Calculated properties

| crystal | symmetry | method | result |
|---|---|---|---|
| CrInSe<sub>3</sub> | P2<sub>1</sub>/m, monoclinic | r²SCAN+rVV10 | abs(C<sub>Q</sub>) for Cr 2.04 MHz; max. NQR freq. (Cr) 1.12 MHz |
| Ag<sub>3</sub>In<sub>2</sub>Sr | P6<sub>3</sub>/mmc, hexagonal | DFT (r2SCAN) | abs(C<sub>Q</sub>) for In 142 MHz; max. NQR freq. (In) 23.7 MHz |
| Mo<sub>2</sub>O<sub>9</sub>Sr<sub>3</sub>Ti | C2, monoclinic | r²SCAN+U | abs(C<sub>Q</sub>) for Mo 4.23 MHz; max. NQR freq. (Mo) 1.25 MHz |
| Pt6AlGe | P4/mmm | DFT (r2SCAN) | abs(C<sub>Q</sub>) for Ge 4.14 MHz; max. NQR freq. (Ge) 0.689 MHz |
| BaGeMg<sub>2</sub>Zn | I4mm, tetragonal | DFT (r2SCAN) | abs(C<sub>Q</sub>) for Mg 4.34 MHz; max. NQR freq. (Mg) 1.28 MHz; principal component of the electric field gradient at the zinc site -3.36 ×10²¹ V/m²; asymmetry parameter of the electric field gradient at Zn 0.00; abs(C<sub>Q</sub>) for Zn 9.92 MHz; max. NQR freq. (Zn) 2.98 MHz |
| BrCa<sub>6</sub>I<sub>2</sub>N<sub>3</sub> | P-3m1, trigonal | DFT (r2SCAN) | abs(C<sub>Q</sub>) for Br 61.0 MHz; max. NQR freq. (Br) 30.5 MHz |
| CoLa<sub>3</sub>S<sub>7</sub>Si | P6<sub>3</sub>, hexagonal | DFT (r2SCAN) | abs(C<sub>Q</sub>) for Co 10.7 MHz; max. NQR freq. (Co) 2.29 MHz; principal component of the electric field gradient at the silicon site -0.96 ×10²¹ V/m²; asymmetry parameter of the electric field gradient at Si 0.00 |
| CaCoGaZn<sub>2</sub> | P4/mmm, tetragonal | DFT (r2SCAN) | abs(C<sub>Q</sub>) for Co 3.77 MHz; max. NQR freq. (Co) 0.808 MHz; principal component of the electric field gradient at the zinc site -11.4 ×10²¹ V/m²; asymmetry parameter of the electric field gradient at Zn 0.11; abs(C<sub>Q</sub>) for Zn 33.8 MHz; max. NQR freq. (Zn) 10.1 MHz |
| I<sub>6</sub>MgRbV | C2, monoclinic | r²SCAN+U+rVV10 | abs(C<sub>Q</sub>) for Mg 0.894 MHz; max. NQR freq. (Mg) 0.267 MHz; principal component of the electric field gradient at the vanadium site -6.40 ×10²¹ V/m²; asymmetry parameter of the electric field gradient at V 0.81; abs(C<sub>Q</sub>) for V 8.05 MHz; max. NQR freq. (V) 1.60 MHz |
| AlAuY<sub>4</sub>Zn<sub>2</sub> | R-3m, rhombohedral | DFT (r2SCAN) | abs(C<sub>Q</sub>) for Al 1.29 MHz; max. NQR freq. (Al) 0.388 MHz |
| CsMnO<sub>4</sub>P | Pna2<sub>1</sub>, orthorhombic | r²SCAN+U | abs(C<sub>Q</sub>) for Mn 10.0 MHz; max. NQR freq. (Mn) 3.00 MHz; principal component of the electric field gradient at the phosphorus site 0.27 ×10²¹ V/m²; asymmetry parameter of the electric field gradient at P 0.42 |
| AlV<sub>3</sub>Zr<sub>2</sub> | R-3m, rhombohedral | DFT (r2SCAN) | abs(C<sub>Q</sub>) for V 1.64 MHz; max. NQR freq. (V) 0.349 MHz; principal component of the electric field gradient at the aluminum site -1.63 ×10²¹ V/m²; asymmetry parameter of the electric field gradient at Al 0.25; abs(C<sub>Q</sub>) for Al 5.78 MHz; max. NQR freq. (Al) 1.71 MHz |
| ScZrAuIn | P4mm | DFT (r2SCAN) | abs(C<sub>Q</sub>) for Zr 17.4 MHz; max. NQR freq. (Zr) 5.22 MHz; principal component of the electric field gradient at the indium site -12.9 ×10²¹ V/m²; asymmetry parameter of the electric field gradient at In 0.00; abs(C<sub>Q</sub>) for In 241 MHz; max. NQR freq. (In) 40.1 MHz |
| MgO<sub>6</sub>Si<sub>2</sub>Zn | Pbca, orthorhombic | DFT (r2SCAN) | abs(C<sub>Q</sub>) for Zn 27.1 MHz; max. NQR freq. (Zn) 8.02 MHz |
| Sc4MgPtCu2 | R-3m | DFT (r2SCAN) | abs(C<sub>Q</sub>) for Cu 6.01 MHz; max. NQR freq. (Cu) 3.01 MHz |
| Ba2SrCaPt | P4/mmm | DFT (r2SCAN) | abs(C<sub>Q</sub>) for Ca 4.24 MHz; max. NQR freq. (Ca) 0.909 MHz |